{"formula": "AlIn3P2Sb2", "sg": "No. 5", "xc": "hybrid DFT (HSE06)", "remark": "doubtful: it includes the strain energy of another functional's geometry", "relative energy E_rel (reference: Cmm2 ordering) [meV atom⁻¹]": 7.327}